At the r2SCAN level, SiGe3 covered by amorphous Si2Ta2O9 (remark: a learned potential made the glass; this method failed its lab check) shows a dielectric film density of 4.570 g/cc and an electronic dielectric constant of the gate insulator of 2.940.
At the r2SCAN level, InAlAs2 covered by amorphous Y0.8Ti0.2O1.6 (remark: a learned potential made the glass; this method failed its lab check) shows a dielectric film density of 4.732 g/cc and an electronic dielectric constant of the gate insulator of 3.959.
According to r2SCAN, 4H-SiC covered by amorphous Si0.9Al0.1O1.19N0.51 (remark: a learned potential made the glass) has a dielectric film density of 2.425 g/cc and an electronic dielectric constant of the gate insulator of 2.589.
At the r2SCAN level, 4H-SiC covered by amorphous Hf0.9La0.1O1.95 (remark: a learned potential made the glass) shows a dielectric film density of 8.592 g/cc and an electronic dielectric constant of the gate insulator of 4.111.
At the r2SCAN level, InAs covered by amorphous GaScO3 (remark: a learned potential made the glass; this method failed its lab check) shows a dielectric film density of 4.234 g/cc and an electronic dielectric constant of the gate insulator of 3.668.
According to r2SCAN, ML MoTe2 covered by amorphous Hf0.6La0.4O1.8 (remark: a learned potential made the glass; this method failed its lab check) has a dielectric film density of 7.774 g/cc and an electronic dielectric constant of the gate insulator of 4.109.
According to r2SCAN, 4H-SiC covered by amorphous Ba0.6In0.4O1.2 (remark: a learned potential made the glass) has a dielectric film density of 5.641 g/cc and an electronic dielectric constant of the gate insulator of 3.708.
At the r2SCAN level, Ga2AsSb covered by amorphous SiSnO4 (remark: a learned potential made the glass; this method failed its lab check) shows a dielectric film density of 3.737 g/cc and an electronic dielectric constant of the gate insulator of 2.690.